According to r2SCAN+rVV10, trimethylindium adsorbed on a full inhibitor layer of butanethiol (bound by BuSH + OH* → C4H9S* + H2O; 3.3 per nm²) on amorphous HfO2 surface bearing 6.7 OH groups per nm² (1.19 nm² of surface per supercell) (remark: not checked against measurements; one patch of a glass that a learned potential made) has a ΔE_ads for the molecularly adsorbed state (negative = stable) of -0.96 eV.